Calculated properties

| Compound | Functional | Remark | Threshold voltage shift ΔVth [V] | Added stack thickness Δt [Å] | Energy per cation relative to the crystalline oxide [eV] |
|---|---|---|---|---|---|
| amorphous SiO2/largely crystalline HfO2 with a mixed oxide layer of 50% Nb and 50% W | r²SCAN | a learned potential made the glass | -0.251 | 3.891 | 0.114 |
| amorphous SiO2/largely crystalline HfO2 with an oxide layer of 75% In and 25% Ti | r²SCAN | a learned potential made the glass | -0.043 | 2.381 | 0.314 |
| amorphous SiO2/largely crystalline HfO2 with a mixed oxide layer of 50% Ca and 50% La | r²SCAN | a learned potential made the glass | -0.722 | 2.471 | -0.635 |
| amorphous SiO2/largely crystalline HfO2 with a mixed oxide layer of 75% Gd and 25% Mg | r²SCAN | a learned potential made the glass | -0.456 | 2.349 | -0.079 |
| amorphous SiO2/largely crystalline HfO2 with an oxide layer of 50% Al and 50% Be, at 3.6×10¹⁴ cations/cm² | r²SCAN | a learned potential made the glass; this method failed its lab check | 0.135 | 0.804 | 0.608 |
| amorphous SiO2/largely crystalline HfO2 with a mixed oxide layer of 75% Dy and 25% B | r²SCAN | a learned potential made the glass | -0.259 | 2.446 | -0.089 |
| a-SiO2/largely crystalline HfO2 with a dipole layer of Nb oxide dosed at 3.6×10¹⁴ cations cm⁻² | r²SCAN | a learned potential made the glass; this method failed its lab check | -0.245 | 1.720 | 0.014 |
| amorphous SiO2/largely crystalline HfO2 with a mixed oxide layer of 75% Rb and 25% Ge | r²SCAN | a learned potential made the glass | -1.638 | 2.855 | -1.586 |
| amorphous SiO2/largely crystalline HfO2 with an oxide layer of 75% Pb and 25% Th | r²SCAN | a learned potential made the glass | -0.705 | 3.137 | -0.159 |
| amorphous SiO2/largely crystalline HfO2 with a mixed oxide layer of 75% Ra and 25% Ta | r²SCAN | a learned potential made the glass | -0.951 | 3.650 | -1.157 |
| amorphous SiO2/largely crystalline HfO2 with a mixed oxide layer of 50% Ce and 50% Sn | r²SCAN | a learned potential made the glass | -0.331 | 2.944 | 0.678 |
| amorphous SiO2/largely crystalline HfO2 with an oxide layer of 75% Sr and 25% Lu | r²SCAN | a learned potential made the glass | -1.041 | 2.525 | -0.833 |
| amorphous SiO2/largely crystalline HfO2 with a mixed oxide layer of 75% Y and 25% Ti | r²SCAN | a learned potential made the glass | -0.217 | 2.559 | -0.055 |
| amorphous SiO2/largely crystalline HfO2 with a mixed oxide layer of 75% Tm and 25% In | r²SCAN | a learned potential made the glass | -0.171 | 2.514 | 0.237 |
| amorphous SiO2/largely crystalline HfO2 with a mixed oxide layer of 50% La and 50% Li | r²SCAN | a learned potential made the glass | -0.989 | 1.917 | -0.657 |
| amorphous SiO2/largely crystalline HfO2 with an oxide layer of 75% Ga and 25% Sn | r²SCAN | a learned potential made the glass | 0.078 | 2.213 | 0.467 |
| amorphous SiO2/largely crystalline HfO2 with a mixed oxide layer of 50% Dy and 50% W | r²SCAN | a learned potential made the glass | -0.297 | 3.416 | -0.169 |
| amorphous SiO2/largely crystalline HfO2 with a layer of Te oxide | r²SCAN | a learned potential made the glass | -0.907 | 3.676 | -0.143 |
| amorphous SiO2/largely crystalline HfO2 with a mixed oxide layer of 75% Ba and 25% Mg | r²SCAN | a learned potential made the glass | -1.314 | 2.721 | -1.137 |
| amorphous SiO2/largely crystalline HfO2 with an oxide layer of 50% Gd and 50% Sm | r²SCAN | a learned potential made the glass | -0.564 | 2.716 | -0.130 |
| amorphous SiO2/largely crystalline HfO2 with a mixed oxide layer of 75% Nb and 25% Ga | r²SCAN | a learned potential made the glass | -0.053 | 3.068 | 0.095 |
| amorphous SiO2/largely crystalline HfO2 with an oxide layer of 75% Nd and 25% In | r²SCAN | a learned potential made the glass | -0.506 | 2.643 | -0.154 |
| amorphous SiO2/largely crystalline HfO2 with an oxide layer of 75% Sc and 25% La | r²SCAN | a learned potential made the glass | -0.344 | 2.317 | -0.054 |
| amorphous SiO2/largely crystalline HfO2 with a mixed oxide layer of 75% Zr and 25% Nd | r²SCAN | a learned potential made the glass | -0.208 | 2.674 | 0.177 |
| amorphous SiO2/largely crystalline HfO2 with a mixed oxide layer of 50% Dy and 50% Zr at 10.9×10¹⁴ cations/cm² | r²SCAN | a learned potential made the glass; this method failed its lab check | -0.297 | 3.846 | 0.115 |
| amorphous SiO2/largely crystalline HfO2 with a mixed oxide layer of 75% Li and 25% Y | r²SCAN | a learned potential made the glass | -0.751 | 1.373 | -0.530 |
| amorphous SiO2/largely crystalline HfO2 with an oxide layer of 75% Be and 25% Sr | r²SCAN | a learned potential made the glass | -0.321 | 1.427 | -0.064 |
| amorphous SiO2/largely crystalline HfO2 with a mixed oxide layer of 75% Sm and 25% Ga | r²SCAN | a learned potential made the glass | -0.354 | 2.627 | -0.122 |
| amorphous SiO2/largely crystalline HfO2 with an oxide layer of 50% Bi and 50% Sc, at 3.6×10¹⁴ cations/cm² | r²SCAN | a learned potential made the glass; this method failed its lab check | -0.332 | 1.365 | -0.220 |
| amorphous SiO2/largely crystalline HfO2 with an oxide layer of 75% Lu and 25% Pm | r²SCAN | a learned potential made the glass | -0.288 | 2.497 | 0.068 |
| amorphous SiO2/largely crystalline HfO2 with a mixed oxide layer of 50% La and 50% Nb | r²SCAN | a learned potential made the glass | -0.347 | 3.125 | -0.415 |
| amorphous SiO2/largely crystalline HfO2 with an oxide layer of 75% Ta and 25% Pm | r²SCAN | a learned potential made the glass | -0.230 | 3.132 | -0.043 |